Computed values

Compound & System & Method & Remark & Result \\
\hline
amorphous HfO2 film surface with an areal OH density of 6.7/nm² & reaction Ru(tmm)(CO)3 → Ru(tmm)(CO)2* + CO (Ru(tmm)(CO)3 = tricarbonyl(trimethylenemethane)ruthenium) at a full inhibitor layer of butanethiol (bound by BuSH + OH* → C4H9S* + H2O; 3.3 per nm²), 1.19 nm² cell & ωB97M-V//r2SCAN+rVV10 & not checked against measurements; a structure isn't fully relaxed; from a constrained structure, not a true saddle; one patch of a glass that a learned potential made & ΔE_TS (vs. separated reactants) 2.99 eV; activation energy from the adsorbed state 3.78 eV; ΔE‡ shift of the TS level by the inhibitor (inhibited − uninhibited, best site on each) 2.28 eV \\
an isolated pair of neutral Ne and Br atoms & lowest electronic state found, head-on collision, by centre-of-mass energy & scalar-relativistic MP2 & not checked against measurements & internuclear separation at closest approach for E = 1000 eV 0.4455 Å; internuclear separation at closest approach for E = 3000 eV 0.2922 Å \\